Computed values

Q: What does DFT-r2SCAN give for monoclinic ScPd8Sb2 (No. 12)?
A: The Im ε_inter at ħω = 3 eV is 14 and the Im ε_inter at ħω = 5 eV is 7.2.

Q: What does DFT-r2SCAN give for SrPt3Ag2 (P6/mmm)?
A: The Im ε_inter at ħω = 3 eV is 11 and the Im ε_inter at ħω = 5 eV is 4.4.